Simulation summary

CCSD(T)-corrected RPA+rSE//r²SCAN+rVV10 predicts that Mo(CO)6 on the (0001) face of low-quartz SiO2 bearing 9.7 geminal silanol groups per nm² (coverage 0.70 per nm², intact) (remark: not checked against measurements) has an adsorption energy E_ads (negative = exothermic) of -0.50 eV.